DFT results

When 2H-WSe2 (P63/mmc) with Sb on 6.25% of the Se sites (2.0×10²¹ cm⁻³) (bulk layered crystal, periodic array of neutral dopants, at the undoped r2SCAN+rVV10 lattice, no spin-orbit coupling) is calculated with LAK on r²SCAN+rVV10 geometries (remark: not checked against measurements), the energy of the conduction valley at 0.25 along K→H above the CBM, undoped host is 0.263 eV, the change on doping of the conduction-band valley energy at 0.25 from K to H relative to E_C is 0.045 eV and the depth of the valence valley at K below the valence band edge in the undoped host is 0.223 eV. We ran LAK on r²SCAN+rVV10 geometries on 2H-stacked WSe2 (P63/mmc) in which molybdenum substitutes for 4.17% of the tungsten atoms (impurity density 6.7×10²⁰ cm⁻³) (bulk layered crystal, periodic array of neutral dopants, at the undoped r2SCAN+rVV10 lattice, no spin-orbit coupling) (remark: not checked against measurements) and found that its energy of the conduction valley at 0.25 along K→H above the CBM, undoped host is 0.262 eV, its change on doping of the conduction-band valley energy at 0.25 from K to H relative to E_C is 0.003 eV, its depth of the valence valley at K below the valence band edge in the undoped host is 0.222 eV and its change in the K-point valence valley depth below the VBM due to doping is 0.001 eV.